First-principles data

r²SCAN gives the N–C complex (N_O–C_O) in corundum (Al₂O₃) (charge -1, atom: Al with 4 O at 1.82 to 2.29 Å, 1 N at 1.83 Å and 1 C at 1.94 Å, 1.8 Å from the defect) a ground-state q_Bader(Al) of 2.47 e and an Al Bader charge variation ΔQ with respect to the perfect lattice of -0.04 e.